Formula & Case & Functional & Length of the Si–F bond formed in the reaction, in the product geometry [Å] & Length of the Si–H bond formed in the reaction, in the product geometry [Å] \\
\hline
Si(111) with one H bonded to every outermost Si atom & etch step (*Si)2SiF2 + HF(g) + NH3(g) → (*Si)SiF3 + *SiH + NH3(g) (HF breaking the Si-Si back bond, with NH3 as the proton's relay; once the site has reacted with 1 HF), 1.15 nm² cell & r²SCAN+rVV10 & 1.59 & 1.48 \\